We ran scalar-relativistic LDA on an isolated pair of neutral B and Bi atoms (lowest electronic state found, head-on collision, by centre-of-mass energy) (remark: not checked against measurements) and found that its classical turning point at 300 eV is 0.655 angstrom, its classical turning point at 1000 eV is 0.4415 angstrom and its classical turning point at 3000 eV is 0.2879 angstrom.

When an isolated neutral Al–W atom pair (lowest electronic state found, head-on collision, by centre-of-mass energy) is calculated with scalar-relativistic Hartree-Fock (remark: not checked against measurements; lacks spin-orbit coupling, which matters here), the classical turning point at 1 eV is 2.165 angstrom, the classical turning point at 3 eV is 1.945 angstrom, the classical turning point at 10 eV is 1.642 angstrom, the classical turning point at 30 eV is 1.337 angstrom and the classical turning point at 100 eV is 1.043 angstrom.

We ran scalar-relativistic ωB97M-V on an isolated pair of neutral Cl and Ba atoms (lowest electronic state found, head-on collision, by centre-of-mass energy) (remark: not checked against measurements) and found that its classical turning point at 1 eV is 1.960 angstrom, its classical turning point at 3 eV is 1.884 angstrom, its classical turning point at 10 eV is 1.709 angstrom, its classical turning point at 30 eV is 1.464 angstrom, its classical turning point at 100 eV is 1.154 angstrom and its classical turning point at 300 eV is 0.858 angstrom.

We ran scalar-relativistic Hartree-Fock on an isolated neutral V–Ge atom pair (lowest electronic state found, head-on collision, by centre-of-mass energy) (remark: not checked against measurements) and found that its classical turning point at 1 eV is 2.045 angstrom, its classical turning point at 3 eV is 1.870 angstrom, its classical turning point at 10 eV is 1.571 angstrom, its classical turning point at 30 eV is 1.301 angstrom, its classical turning point at 100 eV is 1.015 angstrom and its classical turning point at 300 eV is 0.764 angstrom.

We ran scalar-relativistic r2SCAN on an isolated neutral Xe–Tl atom pair (lowest electronic state found, head-on collision, by centre-of-mass energy) (remark: not checked against measurements) and found that its classical turning point at 300 eV is 1.055 angstrom, its classical turning point at 1000 eV is 0.789 angstrom and its classical turning point at 3000 eV is 0.578 angstrom.

When an isolated neutral Ni–Re atom pair (lowest electronic state found, head-on collision, by centre-of-mass energy) is calculated with scalar-relativistic CCSD(T) (remark: not checked against measurements; lacks spin-orbit coupling, which matters here; less sure, as one determinant describes the pair poorly), the classical turning point at 1 eV is 1.814 angstrom, the classical turning point at 3 eV is 1.702 angstrom and the classical turning point at 100 eV is 1.067 angstrom.

We ran scalar-relativistic MP2 on an isolated neutral Co–Sr atom pair (lowest electronic state found, head-on collision, by centre-of-mass energy) (remark: not checked against measurements; less sure, as one determinant describes the pair poorly; far from CCSD(T), as second order isn't enough) and found that its classical turning point at 1 eV is 1.652 angstrom and its classical turning point at 3 eV is 1.558 angstrom.

When an isolated pair of neutral Zn and Pd atoms (lowest electronic state found, head-on collision, by centre-of-mass energy) is calculated with scalar-relativistic ωB97M-V (remark: not checked against measurements), the classical turning point at 1 eV is 1.886 angstrom, the classical turning point at 3 eV is 1.765 angstrom, the classical turning point at 10 eV is 1.568 angstrom, the classical turning point at 30 eV is 1.349 angstrom, the classical turning point at 100 eV is 1.087 angstrom and the classical turning point at 300 eV is 0.844 angstrom.

We ran scalar-relativistic CCSD(T) on an isolated neutral Sc–Ag atom pair (lowest electronic state found, head-on collision, by centre-of-mass energy) (remark: not checked against measurements) and found that its classical turning point at 1 eV is 2.010 angstrom, its classical turning point at 3 eV is 1.848 angstrom, its classical turning point at 10 eV is 1.593 angstrom, its classical turning point at 30 eV is 1.336 angstrom, its classical turning point at 100 eV is 1.052 angstrom and its classical turning point at 300 eV is 0.816 angstrom.

When an isolated neutral Na–Ca atom pair (lowest electronic state found, head-on collision, by centre-of-mass energy) is calculated with scalar-relativistic r2SCAN (remark: not checked against measurements), the classical turning point at 1 eV is 2.442 angstrom, the classical turning point at 3 eV is 1.952 angstrom, the classical turning point at 10 eV is 1.519 angstrom, the classical turning point at 30 eV is 1.205 angstrom, the classical turning point at 100 eV is 0.862 angstrom and the classical turning point at 300 eV is 0.609 angstrom.

When an isolated pair of neutral Ar and Tc atoms (lowest electronic state found, head-on collision, by centre-of-mass energy) is calculated with scalar-relativistic r2SCAN (remark: not checked against measurements), the classical turning point at 1000 eV is 0.560 angstrom and the classical turning point at 3000 eV is 0.3831 angstrom.

We ran scalar-relativistic ωB97M-V on an isolated pair of neutral Na and Cr atoms (lowest electronic state found, head-on collision, by centre-of-mass energy) (remark: not checked against measurements) and found that its classical turning point at 1000 eV is 0.4123 angstrom and its classical turning point at 3000 eV is 0.2616 angstrom.

When an isolated neutral Na–Br atom pair (lowest electronic state found, head-on collision, by centre-of-mass energy) is calculated with scalar-relativistic PBE0 (remark: not checked against measurements), the classical turning point at 1 eV is 1.753 angstrom, the classical turning point at 3 eV is 1.666 angstrom, the classical turning point at 10 eV is 1.474 angstrom, the classical turning point at 30 eV is 1.201 angstrom, the classical turning point at 100 eV is 0.902 angstrom and the classical turning point at 300 eV is 0.682 angstrom.

When an isolated neutral H–Hf atom pair (lowest electronic state found, head-on collision, by centre-of-mass energy) is calculated with scalar-relativistic PBE0 (remark: not checked against measurements), the classical turning point at 300 eV is 0.3649 angstrom, the classical turning point at 1000 eV is 0.2211 angstrom and the classical turning point at 3000 eV is 0.1273 angstrom.

We ran scalar-relativistic r2SCAN on an isolated neutral H–Y atom pair (lowest electronic state found, head-on collision, by centre-of-mass energy) (remark: not checked against measurements) and found that its classical turning point at 1000 eV is 0.1792 angstrom and its classical turning point at 3000 eV is 0.0947 angstrom.

We ran scalar-relativistic MP2 on a single gas-phase pair of neutral Mn atoms (lowest electronic state found, head-on collision, by centre-of-mass energy) (remark: not checked against measurements; less sure, as one determinant describes the pair poorly) and found that its classical turning point at 3 eV is 1.823 angstrom.